* MgAc2O4 in I4/mmm: N12 c13 96.83 GPa, c33 246.8 GPa, c44 80.76 GPa, Poisson's ratio (Hill) 0.261, longitudinal wave velocity of the polycrystalline aggregate 5.264 km/s, aggregate shear-wave velocity V_S 2.995 km/s
* Rh4CoAl5 in P4/mmm: r2SCAN c13 134.0 GPa, c33 342.8 GPa, c44 128.1 GPa, maximum spin magnetic moment on a single atom 0.724 μ_B, Poisson's ratio (Hill) 0.257, longitudinal wave velocity of the polycrystalline aggregate 6.841 km/s
* rhombohedral IrCo2PdGa4 in R-3m, rhombohedral: PBEsol c13 136.7 GPa, c33 300.2 GPa, c44 48.18 GPa, maximum spin magnetic moment on a single atom 0.682 μ_B, Poisson's ratio (Hill) 0.367, longitudinal wave velocity of the polycrystalline aggregate 4.858 km/s
* tetragonal RaAgSCl in P4/nmm, tetragonal: r2SCAN c13 34.81 GPa, c33 57.75 GPa, c44 17.98 GPa, Poisson's ratio (Hill) 0.343, longitudinal wave velocity of the polycrystalline aggregate 3.129 km/s, aggregate shear-wave velocity V_S 1.529 km/s
* MgIn2SiO6 in R-3: r2SCAN c13 59.80 GPa, c33 294.3 GPa, c44 85.55 GPa, Poisson's ratio (Hill) 0.246, longitudinal wave velocity of the polycrystalline aggregate 6.930 km/s, aggregate shear-wave velocity V_S 4.019 km/s
* LaTlSeTe in R3m: AM05 c13 23.46 GPa, c33 48.26 GPa, c44 24.27 GPa, Poisson's ratio (Hill) 0.260, longitudinal wave velocity of the polycrystalline aggregate 2.966 km/s, aggregate shear-wave velocity V_S 1.689 km/s
* tetragonal Ti2MoIr2CoAl2 in P-4m2, tetragonal: r2SCAN (remark: doubtful) c13 162.5 GPa, c33 285.0 GPa, c44 118.8 GPa, maximum spin magnetic moment on a single atom 1.314 μ_B, Poisson's ratio (Hill) 0.299, longitudinal wave velocity of the polycrystalline aggregate 5.729 km/s
* rhombohedral VS2H in R3m, rhombohedral: LDA c13 15.73 GPa, c33 42.48 GPa, c44 19.69 GPa, Poisson's ratio (Hill) 0.217
* Fe2AuCo2NiGa2 in P-4m2: r2SCAN (remark: doubtful: it relaxed to a cell whose proportions differ from the given one's by over 8%) c13 162.1 GPa, c33 222.8 GPa, c44 103.2 GPa, maximum spin magnetic moment on a single atom 3.108 μ_B, Poisson's ratio (Hill) 0.331, longitudinal wave velocity of the polycrystalline aggregate 4.824 km/s
* tetragonal Fe2PtNiN in P4/mmm, tetragonal: PBEsol c13 164.9 GPa, c33 424.3 GPa, c44 88.98 GPa, maximum spin magnetic moment on a single atom 2.555 μ_B, MAE (positive for easy axis) 0.270 meV/atom, magnetocrystalline anisotropy energy density (positive for an easy axis) 3.971 MJ/m³
* tetragonal NbZn2Ge in P4/mmm, tetragonal: PBEsol c13 118.8 GPa, c33 146.1 GPa, c44 69.59 GPa, Poisson's ratio (Hill) 0.335, longitudinal wave velocity of the polycrystalline aggregate 4.974 km/s, aggregate shear-wave velocity V_S 2.479 km/s
* tetragonal CsSrBi in P4/nmm, tetragonal, P = 3 GPa: PBEsol c13 21.15 GPa, c33 41.36 GPa, c44 1.53 GPa, Poisson's ratio (Hill) 0.402
* tetragonal Ti8Fe6CoIr in I4/mmm, tetragonal: r2SCAN (remark: doubtful) c13 67.18 GPa, c33 291.2 GPa, c44 81.75 GPa, maximum spin magnetic moment on a single atom 1.416 μ_B, Poisson's ratio (Hill) 0.229, longitudinal wave velocity of the polycrystalline aggregate 5.779 km/s
* tetragonal ordered Mg0.25Cd0.75Te in P-4m2, tetragonal: r2SCAN c13 34.27 GPa, c33 50.46 GPa, c44 19.60 GPa, Poisson's ratio (Hill) 0.343, longitudinal wave velocity of the polycrystalline aggregate 3.359 km/s, aggregate shear-wave velocity V_S 1.641 km/s
* tetragonal Ti2CrIr2NiAl2 in P-4m2, tetragonal: r2SCAN (remark: doubtful) c13 172.4 GPa, c33 244.9 GPa, c44 135.9 GPa, maximum spin magnetic moment on a single atom 2.280 μ_B, μ_orb of the most magnetic element 0.037 μ_B, Poisson's ratio (Hill) 0.317
* tetragonal Hg2SiTe4 in I-42m, tetragonal: SG4 c13 20.75 GPa, c33 30.39 GPa, c44 19.28 GPa, Poisson's ratio (Hill) 0.284, longitudinal wave velocity of the polycrystalline aggregate 2.450 km/s, aggregate shear-wave velocity V_S 1.345 km/s
* rhombohedral KBrI6 in R-3m, rhombohedral: PBEsol c13 11.84 GPa, c33 17.59 GPa, c44 11.20 GPa, Poisson's ratio (Hill) 0.307, longitudinal wave velocity of the polycrystalline aggregate 1.972 km/s, aggregate shear-wave velocity V_S 1.040 km/s
* CaCrBr6 in R-3: r2SCAN c13 18.15 GPa, c33 41.41 GPa, c44 12.76 GPa, Poisson's ratio (Hill) 0.303, longitudinal wave velocity of the polycrystalline aggregate 3.118 km/s, aggregate shear-wave velocity V_S 1.656 km/s
* tetragonal CdTiGa2 in P4/mmm, tetragonal: WC c13 68.31 GPa, c33 192.3 GPa, c44 49.66 GPa, Poisson's ratio (Hill) 0.277, longitudinal wave velocity of the polycrystalline aggregate 4.888 km/s, aggregate shear-wave velocity V_S 2.717 km/s
* tetragonal Sc2TiIn in P4/mmm, tetragonal: HSE06 c13 72.53 GPa, c33 92.96 GPa, c44 89.17 GPa, Poisson's ratio (Hill) 0.275, longitudinal wave velocity of the polycrystalline aggregate 5.256 km/s, aggregate shear-wave velocity V_S 2.930 km/s
* rhombohedral KInSe2 in R-3m, rhombohedral: r2SCAN c13 22.59 GPa, c33 67.31 GPa, c44 22.16 GPa, Poisson's ratio (Hill) 0.275, longitudinal wave velocity of the polycrystalline aggregate 3.845 km/s, aggregate shear-wave velocity V_S 2.143 km/s
* tetragonal ScPtPd2 in P4/mmm, tetragonal: HSE06 c13 132.7 GPa, c33 239.4 GPa, c44 100.2 GPa, Poisson's ratio (Hill) 0.311, longitudinal wave velocity of the polycrystalline aggregate 4.761 km/s, aggregate shear-wave velocity V_S 2.495 km/s
* tetragonal Cs2GeCl2At2 in I4/mmm, tetragonal: r2SCAN c13 4.79 GPa, c33 26.47 GPa, c44 2.22 GPa, Poisson's ratio (Hill) 0.317
* LaCoSiP in P4/nmm, on the lattice of LaIrSiP: r2SCAN c13 32.26 GPa, c33 70.24 GPa, c44 33.24 GPa, maximum spin magnetic moment on a single atom 0.688 μ_B, Poisson's ratio (Hill) 0.216, longitudinal wave velocity of the polycrystalline aggregate 4.818 km/s